* tetragonal MgCu2SnSe4 (space group I-4, No. 82), shear strain of +3% between the [110] and [001] directions: HSE calculated direct band gap 0.920 eV
* rhombohedral ordered In0.25Al0.75As0.5Sb0.5 (space group R3m, No. 160): HSE12s calculated direct band gap 1.125 eV
* 4H-tin disulfide (space group P6_3mc, No. 186): HSE06+D3(BJ) calculated direct band gap 2.412 eV; vs observed: SnS2 (CdI2 type (C6), P-3m1): smallest direct gap = 2.88 eV (direct transition, optical absorption)
* trigonal ordered Cs0.5Rb1.5KAs (space group P3m1, No. 156), under 3 GPa pressure: HSE calculated direct band gap 1.006 eV
* rhombohedral InB4NAs4 (space group R3m, No. 160), +2.4% biaxial strain in (10-10), no Poisson relaxation: HSE calculated direct band gap 0.671 eV, total energy per atom referenced to zero strain 17.37 meV/atom, half-trace of the in-plane stress tensor (compression negative) 7.794 GPa
* triclinic SnGe7Si4 (space group P1, No. 1), +1.6% biaxial strain in (001), no Poisson relaxation: HISS+SOC calculated direct band gap 0.891 eV, total energy per atom referenced to zero strain 7.533 meV/atom, half-trace of the in-plane stress tensor (compression negative) 3.249 GPa
* ZrTiGe2O8 (space group Immm): B1WC calculated direct band gap 2.842 eV
* Al2SeSBr2 (space group P-1), on the lattice of Al2SeSCl2: HSE06+D3 calculated direct band gap 4.298 eV
* CdInAlSe4 (space group I-4), on the lattice of MgInAlSe4: HSE calculated direct band gap 2.395 eV
* Pt4S3Se3Te2 (space group P3m1), on the lattice of Hf4S3Se3Te2: MVS (remark: doubtful: the gap is so narrow that the bands may be crossed or inverted) calculated direct band gap 1.027 eV
* orthorhombic Zn3S2Se (space group Imm2, No. 44): SCAN calculated direct band gap 2.249 eV
* orthorhombic Zn3TeS2 (space group I2_12_12_1, No. 24), +3% biaxial strain in (001), no Poisson relaxation: HISS calculated direct band gap 2.202 eV
* monoclinic NaAlSe2S (space group Cm, No. 8): HSE calculated direct band gap 1.256 eV
* rhombohedral manganese metasilicate (space group R-3, No. 148), +1.6% biaxial strain in (0001), no Poisson relaxation: PBEsol+U calculated direct band gap 3.800 eV
* C2H6Zn (space group P21/c), at 2 GPa: BLYP+D3 calculated direct band gap 4.700 eV
* cubic argon (space group Pm-3n, No. 223): HSE06+D3 calculated direct band gap 9.958 eV; vs observed: Ar (fcc, Fm-3m): band gap = 14.2 eV
* thortveitite-type indium disilicate, uniaxially strained by -0.8% along [010]: optB86b-vdW calculated direct band gap 2.859 eV
* α-beryllium oxide, +2% biaxial strain in (10-10), no Poisson relaxation: DFT-LDA calculated direct band gap 7.454 eV; vs observed: unstrained BeO (P63mc): band gap = 10.6 eV
* monoclinic CsTlSe (space group C2/m, No. 12): rMS-RPBEl calculated direct band gap 1.828 eV
* trigonal ordered FrZn0.5Cd0.5I3 (space group P-3m1, No. 164), cell parameters taken from Fr2MgZnI6: DD-r2SCANH calculated direct band gap 4.045 eV
* orthorhombic calcium orthostannate (space group Pbam, No. 55), -1.5% isotropic strain within the (001) plane: HSE calculated direct band gap 4.655 eV, total energy per atom referenced to zero strain 5.014 meV/atom, half-trace of the in-plane stress tensor (compression negative) -4.180 GPa; vs observed: unstrained Ca2SnO4 (Pbam): band gap = 5.05 eV
* tetragonal ordered In0.4Al0.6As (space group I-4m2, No. 119), under 1 GPa pressure: r2SCANh calculated direct band gap 2.006 eV
* trigonal TiZr2S3Se3 (space group P3m1, No. 156): B1WC calculated direct band gap 1.052 eV
* Na2ScInCl6 (space group R3): HSE calculated direct band gap 4.022 eV
* hexagonal lanthanum oxide, uniaxially strained by +1% along [1-100]: DD-RSH-CAM calculated direct band gap 6.483 eV; vs observed: La2O3 (C-form, Ia-3): optical gap = 5.6 eV (film, onset of strong absorption, UV absorption edge)
* Al5P3As2 (space group Cm), at 2 GPa: B3LYP calculated direct band gap 3.187 eV
* orthorhombic ordered AuGa0.5Al0.5O2 (space group Pnnm, No. 58): optB88-vdW calculated direct band gap 0.429 eV
* monoclinic Sc2SSeTe (space group P2_1/m, No. 11): evGW0@r2SCAN calculated direct band gap 1.944 eV
* tetragonal BiSeO (space group I4/mmm, No. 139), under 6 GPa pressure: HSE calculated direct band gap 1.343 eV
* tetragonal RaAuSF (space group P4/nmm, No. 129): EV93 calculated direct band gap 0.765 eV
* orthorhombic Sc2S2Te (space group Immm, No. 71), +4.5% isotropic strain within the (100) plane: HSE calculated direct band gap 2.066 eV
* trigonal SrHfNb2O8 (space group P-3m1, No. 164): GGA-PBEsol calculated direct band gap 4.338 eV